First-principles data

| crystal | symmetry | case | functional | remark | universal-MLIP MD log₁₀(σ) for Cu ion conduction in the defect-free lattice at T = 600 K (value or upper bound) [S/cm] |
|---|---|---|---|---|---|
| Cu5 K1 S3 | Pmma | element: Cu, temperature: 600, vacancies: 0 | PET-MAD, by classical dynamics | an upper limit | -1.73 |